DFT results

r²SCAN+rVV10 run on Fe5Hf (F-43m, #216) finished: DOS within ~0.4 eV of E_F = 0.395 states/eV per atom, electron spin polarization in an energy window around E_F = -18.68 %, largest local magnetic moment (spin contribution) = 3.040 μB
r2SCAN run on CoMnNiPd (P4_2/mmc, #131) finished: DOS within ~0.4 eV of E_F = 0.570 states/eV per atom, electron spin polarization in an energy window around E_F = -49.34 %, largest local magnetic moment (spin contribution) = 3.880 μB
LDA run on Ag2Cu3NiSn2 (Pm, #6), neutral vacancy on the Ag sublattice (V_Ag) (next to 2 Ag, 4 Cu, 2 Ni and 4 Sn), 32-atom cell finished: DOS within ~0.4 eV of E_F = 0.395 states/eV per atom
r2SCAN run on WC-type NTa, Rh incorporated on the Ta sublattice (Rh_Ta), 1 in 18 finished: DOS within ~0.4 eV of E_F = 0.086 states/eV per atom
HSE06 run on Ca2InGaN2 (P4mm), neutral H interstitial, 24-atom cell (remark: doubtful) finished: DOS within ~0.4 eV of E_F = 0.075 states/eV per atom
HSE06 run on Cu3S4Sb (Pmn2_1, #31), Rh incorporated on the Cu sublattice (Rh_Cu) (site 2 of 2), 1 in 12 (remark: doubtful: the average over energy may be far from the value at the Fermi level itself, and can even change the other way) finished: DOS within ~0.4 eV of E_F = 0.135 states/eV per atom
OFR2 run on CGe4Si11 (Cm, #8), neutral vacancy on the Si sublattice (V_Si) (site 4 of 11), 32-atom cell finished: DOS within ~0.4 eV of E_F = 0.161 states/eV per atom
optB88-vdW run on In2S (R-3m, #166), Pb incorporated on the In sublattice (Pb_In) (3-fold site), 1 in 16 finished: DOS within ~0.4 eV of E_F = 0.335 states/eV per atom
PBEsol run on La3Ag3Zn8 (C2/m) finished: DOS within ~0.4 eV of E_F = 0.563 states/eV per atom
r²SCAN+SOC run on Pt3In7 (Im-3m) finished: DOS within ~0.4 eV of E_F = 0.255 states/eV per atom
r²SCAN+D3(BJ) run on AuPd3Sr4Zn4 (Pm, #6) finished: DOS within ~0.4 eV of E_F = 0.438 states/eV per atom, enthalpy of mixing ΔH_mix from the Pnma end members SrPdZn and SrAuZn = 3.007 meV atom⁻¹
PBEsol run on Ca5LiSnZn5 (Imm2, #44) finished: DOS within ~0.4 eV of E_F = 0.549 states/eV per atom, Voigt–Reuss–Hill shear modulus = 19.54 GPa, E_VRH = 49.72 GPa, VRH Poisson's ratio = 0.272, longitudinal sound velocity v_l (polycrystalline) = 3.950 km s⁻¹, polycrystalline shear wave velocity = 2.209 km s⁻¹
PBEsol+D3 run on L10 AuCu finished: DOS within ~0.4 eV of E_F = 0.256 states/eV per atom
r²SCAN+SOC run on Cu7Nb6 (R-3m, #166) finished: DOS within ~0.4 eV of E_F = 0.961 states/eV per atom
HSEsol run on NbO8Ti3 (Pmm2, #25), neutral interstitial Ti (Ti_i), 24-atom cell finished: DOS within ~0.4 eV of E_F = 0.343 states/eV per atom
LDA run on Nb3Si2 (P4/mbm, #127), Sb incorporated on the Si sublattice (Sb_Si), 1 in 12 finished: DOS within ~0.4 eV of E_F = 0.624 states/eV per atom
PBEsol run on AlCoCu (P2_1/m, #11), neutral antisite Cu on the Co sublattice (Cu_Co), 24-atom cell finished: DOS within ~0.4 eV of E_F = 0.716 states/eV per atom, electron spin polarization in an energy window around E_F = -48.42 %, M_tot per cell = 8.78 μB, largest local magnetic moment (spin contribution) = 1.385 μB
PBEsol run on CoRuTa (P6_3/mmc, #194), neutral vacancy on the Co sublattice (V_Co), 36-atom cell finished: DOS within ~0.4 eV of E_F = 0.722 states/eV per atom
r²SCAN+SOC run on Y3Zn (P4/mmm, #123), Cu incorporated on the Zn sublattice (Cu_Zn), 1 in 8 finished: DOS within ~0.4 eV of E_F = 1.214 states/eV per atom
HSE06 run on AlCa2O4 (I4/mmm, #139), neutral interstitial Ca (Ca_i), 35-atom cell finished: DOS within ~0.4 eV of E_F = 0.456 states/eV per atom
r²SCAN+SOC run on BaGa5IrRh (C2/m, #12) finished: DOS within ~0.4 eV of E_F = 0.418 states/eV per atom
r2SCAN run on La4PdSn3 (Pmm2, #25), neutral vacancy on the Sn sublattice (V_Sn) (site 3 of 3), 32-atom cell finished: DOS within ~0.4 eV of E_F = 0.838 states/eV per atom
HSE06 run on α-NbPd3, Zn incorporated on the Pd sublattice (Zn_Pd) (site 2 of 2), 1 in 27 finished: DOS within ~0.4 eV of E_F = 0.385 states/eV per atom
vdW-DF-C09 run on Hf2S (P6_3/mmc, #194), La incorporated on the Hf sublattice (La_Hf), 1 in 16 finished: DOS within ~0.4 eV of E_F = 0.462 states/eV per atom